Task: estimate the r²SCAN+rVV10 result for antipolar o-ZrO2 (Pbca) with Ce substituted at 37.5% of the cation sites (cell and ions relaxed to zero stress, single Zr20Ce12O64 SQS cell) (remark: not checked against measurements; the antipolar phase is strongly distorted).
Answer: calculated band gap (counting any defect levels) 2.20 eV

Q: What does r²SCAN+rVV10//rev-vdW-DF2 give for an adlayer of NH3 on Si-terminated MnP-type RhSi(011) (axes b < a < c) (1.58 nm² cell) (remark: not checked against measurements; at best metastable in rev-vdW-DF2)?
A: The mean adsorption energy per adsorbate (negative if bound) (5.1 per nm²) is -0.77 eV.

Task: estimate the TASK result for V_O defect in the interface region of a-HfO2 on a-Al2O3 (z = 1.7 Å into a-HfO2 (z = 0 at interface 2), bonding neighbors: 1 Al, 2 Hf) (remark: one site in one model; includes a wider rearrangement of the stack; the carrier is trapped on other atoms nearby; not converged with the cell's size; a lower structure may be missing; the same calculation in HSE06 missed its lab check).
Answer: transition level above valence band of amorphous HfO2 (+2/+1) 3.74 eV

Task: estimate the rev-vdW-DF2 with HSE06 band edges result for Mg_i in hexagonal lanthanum sesquioxide (atoms exchanged with reservoirs of the pure elements) (remark: a lower state may be missing; not checked against measurements).
Answer: formation energy with Fermi level in mid gap 0.56 eV and most stable charge with Fermi level in mid gap 2 e

Task: estimate the RPBE on r²SCAN geometries result for Ni in solid solution in tungsten monocarbide in P-6m2 (chemical potentials bounded by the elemental phases or spontaneous vacancy formation, competing compounds not considered) (remark: not checked against measurements).
Answer: equilibrium activation energy of diffusion as an interstitial, from its most stable site (W-rich) 5.84 eV and equilibrium activation energy of diffusion as an interstitial, from its most stable site (C-rich) 6.24 eV

Q: What does scalar-relativistic CCSD(T) give for the isolated neutral Ar–Mo diatomic system (lowest electronic state found, relative to the separated-atom limit) (remark: not checked against measurements)?
A: The interaction energy (0.35 Å apart) is 3761.4 eV, the interaction energy (0.4 Å apart) is 2624.3 eV, the interaction energy (0.45 Å apart) is 1871.4 eV, the interaction energy (0.5 Å apart) is 1377.7 eV, the interaction energy (0.6 Å apart) is 801.6 eV and the interaction energy (0.7 Å apart) is 493.9 eV.

Q: What does HSE06-D3(BJ)//r²SCAN+rVV10 give for the reaction BH* → B* + H* (decomposition of an adsorbed fragment; the group's H moves to a surface Ge atom that is two bonds from its site) bridging the two atoms of one dimer (Ge and Ge) on otherwise clean Si(001)-2×1, with its top layer of Ge (2.36 nm² cell) (remark: r2SCAN+rVV10 missed its lab check on barriers)?
A: The activation barrier is 1.72 eV.

Q: What does r²SCAN on HSE06 geometries give for N_i–As_Si in 4H-carborundum in P6_3mc (4H polytype, charge +1, spin 1/2, on the quasi-cubic site of Si, about C1 symmetry, nucleus: N with 1 C at 1.35 Å and 2 Si at 1.70 to 1.72 Å, part of the defect, 1.35 Å from the atom with the most spin) (remark: in a test radical the isotropic part was over 25% off the all-electron value)?
A: The isotropic ¹⁴N hyperfine coupling a is 2.52 MHz and the axial ¹⁴N hyperfine coupling b (A∥ = a + 2b) is 4.87 MHz.